Crystal & Case & Functional & Remark & Shortest adsorbate-to-substrate N–Mo bond distance [Å] & Maximum C-C bond length within the adsorbate [Å] & Length of the C–N bond in the adsorbed state [Å] \\
\hline
(CH$_3$)$_3$CNH$_2$(ads) on N(CH$_3$)$_2$-precovered Mo(110) with a N(CH$_3$)$_2$ areal density of 3.6 × 10^14 cm⁻² & surface cell area 1.12 nm² & rev-vdW-DF2 & the layer rearranges into a higher form than its reference, and a lower one may exist & 2.38 & 1.53 & 1.50 \\